Computed values

* (100)-oriented Ba2 Dy1 Nb1 O6 surface in Fm-3m, terminated by O over 2 Ba, from the bulk band edges: HSE (remark: 4f levels left out) ionization energy 4.96 eV